Q: What does r2SCAN, with HSE06's ε∞ give for Ba5O(AsO4)3 (P63/m)?
A: The highest zone-centre phonon wavenumber with the longitudinal-optical (LO) correction is 854 cm^-1 and the width of the range with a negative dielectric constant within the 770–1250 cm⁻¹ window is 47.9 cm^-1.

Task: estimate the r2SCAN, with HSE06's ε∞ result for Gd3GaO6 (Cmc21).
Answer: highest zone-centre phonon wavenumber with the longitudinal-optical (LO) correction 679 cm^-1

Q: What does r2SCAN+U, with HSE06's ε∞ give for Cs4FeMo3O12 (Cc)?
A: The highest zone-centre phonon wavenumber with the longitudinal-optical (LO) correction is 955 cm^-1.

Q: What does r2SCAN+U, with HSE06's ε∞ give for Na2CoGeO4 (Pmn21)?
A: The highest zone-centre phonon wavenumber with the longitudinal-optical (LO) correction is 801 cm^-1.